1. amorphous In-Zn oxide (In:Zn = 1:1), O atom (bonded to 2 In and 2 Zn; 1.94 Å from the defect) at interstitial H (charge +1; as a hydroxyl; nearest metals Zn at 2.5 Å, Zn at 2.5 Å, Zn at 2.5 Å, In at 2.7 Å and In at 2.8 Å): r²SCAN (remark: such values missed their lab check; a learned potential made the glass; includes a lasting rearrangement of the glass) ¹⁷O quadrupole coupling constant (C_Q) 1.40 MHz, quadrupole asymmetry parameter η 0.42
2. amorphous In-Ga-Zn-O (In:Ga:Zn = 1:3:2), O atom (bonded to 1 In and 3 Ga at 1.88 to 2.39 Å), defect-free, quenched sample 8: LAK on r2SCAN geometries (remark: such values missed their lab check; a learned potential made the glass) ¹⁷O quadrupole coupling constant (C_Q) 3.00 MHz
3. amorphous In-Ga-Zn-O (In:Ga:Zn = 2:1:3), O atom (bonded to 2 In, 1 Ga and 1 Zn; 3.84 Å from the defect) at interstitial H (charge +1; as a hydroxyl; nearest metals Zn at 2.4 Å, Ga at 2.4 Å, In at 2.4 Å, Zn at 2.6 Å and In at 2.7 Å): LAK on r2SCAN geometries (remark: such values missed their lab check; a learned potential made the glass; includes a lasting rearrangement of the glass) ¹⁷O quadrupole coupling constant (C_Q) 2.42 MHz
4. amorphous In-Ga-Zn-O (In:Ga:Zn = 1:2:1), O atom (bonded to 2 Ga and 1 Zn at 1.78 to 1.94 Å), defect-free, quenched sample 5: LAK on r2SCAN geometries (remark: such values missed their lab check; a learned potential made the glass) ¹⁷O quadrupole coupling constant (C_Q) 4.15 MHz
5. amorphous In-Ga-Zn-O (In:Ga:Zn = 2:1:1), O atom (bonded to 2 In, 1 Ga and 1 Zn at 1.91 to 2.21 Å), defect-free, quenched sample 8: LAK on r2SCAN geometries (remark: such values missed their lab check; a learned potential made the glass; the sign means little, as η is near 1) ¹⁷O quadrupole coupling constant (C_Q) -2.93 MHz
6. amorphous In-Ga-Zn-O (In:Ga:Zn = 4:1:1), O atom (bonded to 3 In; 2.82 Å from the defect) at interstitial H (charge -1; as a hydroxyl; nearest metals In at 2.5 Å, In at 2.5 Å, Zn at 2.5 Å, In at 2.8 Å and In at 3.0 Å): HSE06 on r2SCAN geometries (remark: such values missed their lab check; a learned potential made the glass; metals trap two of the electrons, and in HSE06 such forms are almost never as stable as charge +1; includes a lasting rearrangement of the glass) ¹⁷O quadrupole coupling constant (C_Q) 5.81 MHz
7. indium zinc oxide (amorphous, 1 In per 3 Zn), O atom (bonded to 1 In and 3 Zn; 2.93 Å from the defect) at an O vacancy holding two H (charge +2; as one H on metal and a hydroxyl; the missing O was bonded to 4 Zn; nearest metals Zn at 1.9 Å, Zn at 1.9 Å, Zn at 2.1 Å, Zn at 3.2 Å and Zn at 3.4 Å): HSE06 on r2SCAN geometries (remark: such values missed their lab check; a learned potential made the glass; the sign means little, as η is near 1) ¹⁷O quadrupole coupling constant (C_Q) 2.29 MHz
8. gallium zinc oxide (amorphous, 1 Ga per 1 Zn), O atom (bonded to 2 Ga and 1 Zn at 1.82 to 1.97 Å), defect-free, quenched sample 8: r2SCAN with semicore states (remark: such values missed their lab check; a learned potential made the glass) ¹⁷O quadrupole coupling constant (C_Q) 5.70 MHz
9. amorphous In-Ga-Zn oxide (In:Ga:Zn = 3:2:1), O atom (bonded to 1 In, 1 Ga and 1 Zn; 2.96 Å from the defect) at an O vacancy (charge +2; the missing O was bonded to 3 In; nearest metals In at 2.0 Å, In at 2.3 Å, In at 2.4 Å, Ga at 3.1 Å and Ga at 3.4 Å): LAK on r2SCAN geometries (remark: such values missed their lab check; a learned potential made the glass) ¹⁷O quadrupole coupling constant (C_Q) 4.82 MHz
10. amorphous In-Ga-Zn-O (In:Ga:Zn = 1:4:1), O atom (bonded to 1 In, 1 Ga and 1 Zn; 1.69 Å from the defect) at interstitial H (charge +1; as a hydroxyl; nearest metals Ga at 2.2 Å, Zn at 2.4 Å, Ga at 2.7 Å, In at 2.8 Å and In at 2.9 Å): LAK on r2SCAN geometries (remark: such values missed their lab check; a learned potential made the glass) ¹⁷O quadrupole coupling constant (C_Q) -3.83 MHz
11. indium gallium oxide (amorphous, 1 In per 5 Ga), O atom (bonded to 2 In and 1 Ga; 2.78 Å from the defect) at an O vacancy holding one H (charge +1; as H on metal; the missing O was bonded to 1 In and 2 Ga; nearest metals Ga at 1.9 Å, Ga at 2.1 Å, In at 2.2 Å, Ga at 3.6 Å and Ga at 3.6 Å): r²SCAN (remark: such values missed their lab check; a learned potential made the glass) ¹⁷O quadrupole coupling constant (C_Q) -5.44 MHz, quadrupole asymmetry parameter η 0.48
12. amorphous In-Ga-Zn-O (In:Ga:Zn = 5:1:6), O atom (bonded to 2 In and 2 Zn; 2.45 Å from the defect) at interstitial H (charge +1; as a hydroxyl; nearest metals Zn at 2.5 Å, Zn at 2.5 Å, Zn at 2.5 Å, Zn at 2.6 Å and Zn at 2.8 Å): LAK on r2SCAN geometries (remark: such values missed their lab check; a learned potential made the glass; includes a lasting rearrangement of the glass) ¹⁷O quadrupole coupling constant (C_Q) -1.83 MHz